Ru₃Co₃Ge₂Si₄ (space group No. 38), neutral Ru monovacancy (next to 2 Co, 4 Ge, 4 Ru and 4 Si), periodic cell with 36 atoms; GGA-PBEsol; DOS near E_F (about ±0.4 eV) 0.535 states/eV per atom; electron spin polarization in an energy window around E_F 2.65 %; total spin moment m_s of the cell 4.637 μ_B; highest spin magnetic moment among all atomic sites 0.649 μ_B
PtBiSb (space group P213), neutral Bi-on-Pt antisite, 24-atom cell; GGA-PBEsol; DOS near E_F (about ±0.4 eV) 0.400 states/eV per atom